First-principles data

Q: What does HSE give for Br incorporated on the Te sublattice (next to 2 Hg and 2 Zn) in ordered Hg0.25Zn0.75Te [No. 25] (1 in 16) (remark: doubtful: it includes the strain energy of another functional's geometry)?
A: The energy of substitution is 0.85 eV.

Q: What does MACE-MPA-0 (machine-learned potential) give for a neutral Ag vacancy defect in La-Sc-Ag compound La2ScAg [No. 99] (32-atom cell, from the pure elements)?
A: The formation enthalpy is 1.25 eV.

Task: estimate the HSEsol result for K2Na2Ag2SbBi [No. 6] (remark: doubtful: it includes the strain energy of another functional's geometry).
Answer: mixing energy relative to Na4Ag2SbBi and K4Ag2SbBi in the Amm2 structure 25.86 meV/atom

Q: What does HSE give for Mg incorporated on the Li sublattice in Li2Sn2Se3 (lithium tin selenide) [No. 2] (1 in 10)?
A: The calculated electronic gap between occupied and empty levels is 0.000 eV.